Calculated properties

Q: What does r²SCAN on r²SCAN+rVV10 geometries give for intact adsorbed aniline on hydroxylated m-HfO2(-111) with 2.3 terminal OH, 2.3 bridging OH and 2.3 H2O per nm² (0.76 nm⁻² coverage)?
A: The E_vac(with adsorbate) − E_vac(without adsorbate) is -0.45 eV.

Q: What does r²SCAN on r²SCAN+rVV10 geometries give for intact adsorbed TiI4 on Si(100)-(2×1), with one OH and one H on each dimer, and every OH on the same side of the row (coverage 0.85 per nm²) (remark: the surface is metastable, as it has a lower form)?
A: The E_vac(with adsorbate) − E_vac(without adsorbate) is 0.70 eV.

Task: estimate the r²SCAN on r²SCAN+rVV10 geometries result for the adsorbed product of the step O-VCl3* + H2O → O-VCl2(OH)* + HCl (earlier: VCl4 binds at O-H and loses Cl as HCl) on α-cristobalite SiO2(101) with 4.9 single silanols per nm² (coverage 0.61 per nm²) (remark: the product may have lower forms).
Answer: E_vac(with adsorbate) − E_vac(without adsorbate) 0.30 eV